First-principles data

[r2SCAN+rVV10] H adatom on clean Ir(111), coverage of 0.98 nm⁻²: shortest bond from adsorbate H to surface Ir = 1.59 Å